DFT results

## C13H11N3O5 in P21
r2SCAN+rVV10 results
closest C–C contact distance: 1.37 Å

## C12H11Br2NO2 in P-1
r2SCAN+rVV10 shifted to the HSE06 gap results
refractive index at 589 nm in a direction 22° from the a axis: 1.59
n(589 nm, E nearly ⊥ ac): 1.92
n at 589 nm along the indicatrix axis 14° from the crystallographic c axis: 2.51